Computed values

According to HISS, CdHg4S2Se3 (100) in Imm2, #44 (thickness t = 8.5 Å) has a calculated smallest direct gap of 1.737 eV.
According to MS0, the (10-10) surface of Y3MnAl3Ge2 in P-62m (11.9 Å film) (remark: not the ground state) has a density of states within about 0.2 eV of the Fermi level of 0.378 states/eV per atom, a spin polarisation near the Fermi level of -48.07 % and a largest spin moment on one atom of 3.082 μB.
According to BLYP, MgSc2Zn (110) in Fm-3m, #225 (thickness t = 7.3 Å) (remark: doubtful: it includes the strain energy of another functional's geometry) has a surface energy of 0.9 J/m2.
According to r2SCAN+D3(BJ)-ATM, Sr4Bi2O in P2_1/m, #11 has a calculated widest gap near the Fermi level of 0.492 eV and a calculated gap between filled and empty levels of 0.492 eV.
At the PBEsol level, a tin atom occupying a hafnium lattice site (site 1 of 2) in Sr3CaHf4O12 in Pm, #6 (1/8 substitution) shows a calculated widest gap near the Fermi level of 4.321 eV and a calculated gap between filled and empty levels of 4.321 eV.
According to EAM (force field), Pt5PdCo6 in Immm, #71 has a bulk modulus of 233 GPa.
At the HSE06 level, a (111) slab of dinickel silicide (Ni2Si) in Fm-3m, #225 (thickness t = 15.2 Å) shows a calculated band gap of 0.0 eV. Experiment gives bulk Ni2Si (Pnma) a band gap of 0 eV (metallic, no gap).
At the HSE06 level, a neutral zinc-on-copper antisite in Sc4Cu2ZnAl in R-3m, #166 (32-atom host supercell) shows a density of states within about 0.4 eV of the Fermi level of 0.521 states/eV per atom.
At the HSE06 level, the (11-20) surface of Cs2PtF6 in P-3m1 (12.4 Å film) shows an electron affinity of 3.0 eV.
At the SevenNet-l3i5 (machine-learned potential) level, the (101) surface of VCr4Al in P4/mmm (8.2 Å film) shows a surface energy of 3.1 J/m2.
According to HSE06, an iron atom occupying a platinum lattice site (11-fold site) in diplatinum silicide (Pt2Si) in P31m, #157 (1/18 substitution) has a density of states within about 0.4 eV of the Fermi level of 0.125 states/eV per atom, a spin polarisation near the Fermi level of -18.74 %, a net spin moment of the cell of 3.01 μB and a largest spin moment on one atom of 3.011 μB.
At the MS2 level, a (0001) thin film of germanium nitride (Ge3N4) (t ≈ 8 Å, outermost N atoms replaced with P) shows a calculated band gap of 1.3 eV.
At the r2SCAN level, TaWSiC3 in Cm, #8 shows an elastic Debye temperature of 466.2 K.
At the r2SCAN level, a neutral antimony-on-titanium antisite (next to 4 Sb and 8 Ti) in Ti5In2Sb in I4/mmm, #139 (32-atom host supercell) shows a density of states within about 0.4 eV of the Fermi level of 0.738 states/eV per atom.
At the rev-vdW-DF2 level, SnSSe in P6_3mc, #186 shows a mean electron effective mass of 0.31 m_e.
At the HSE06 level, a sulfur atom occupying a selenium lattice site in Ag3TeSe3Br in R3m, #160 (1/12 substitution) shows a calculated widest gap near the Fermi level of 1.839 eV and a calculated gap between filled and empty levels of 1.839 eV.
At the r2SCAN level, Ba2Pt2Ga3Sn in P1, #1 shows a lattice constant a of 4.286 Å, a lattice constant b of 6.567 Å, a lattice constant c of 7.431 Å, a density of 8.339 g/cm³, a mean distance to the nearest neighbour of 2.804 Å and a mean distance from Sn to its 6 nearest neighbours of 2.862 Å.
At the HSE03 level, La2Sb (101) in P4/nmm, #129 (thickness t = 4.1 Å) shows a work function of 2.7 eV.
At the r2SCAN level, BaCu2Sb2 in P4/nmm, #129 shows a density of states within about 0.2 eV of the Fermi level of 0.344 states/eV per atom.
At the r2SCAN level, Ta4SnC2P in P-6m2, #187 shows a formation energy of -0.6 eV/atom.
At the r2SCAN level, KGeF2Cl in P21/m shows a volume of 22 Å³/atom.
At the r2SCAN+rVV10 level, ScTeSe4 in C2/m, #12 shows a density of states within about 0.2 eV of the Fermi level of 0.475 states/eV per atom.
According to HSE06, Pt4NiAu in P4/mmm (remark: doubtful) has a spin polarisation near the Fermi level of -20.19 %.
At the HSE06 level, AuZn5 (001) in P2_1/m, #11 (thickness t = 11.3 Å) shows a calculated band gap of 0.0 eV.